amorphous SiO2 surface with 4.1 OH groups per nm², band of the rock of CH2 bonded to C and N (mixed with the rock of CH3 bonded to C; one mode per cell) at the reacting site after the step O-H* + (O)2Hf(NEtMe)2* → (O)3Hf(NEtMe)* + HNEtMe (earlier: Hf(NEtMe)4 binds at O-H and loses NEtMe as HNEtMe, then the grafted group loses NEtMe as HNEtMe to another O-H), 1.5 nm² cell
functional: rev-vdW-DF2
remark: not checked against measurements; one small patch, and a learned potential made the glass; the product may have lower forms
infrared intensity (per cell, field normal to the surface): 4.4 km/mol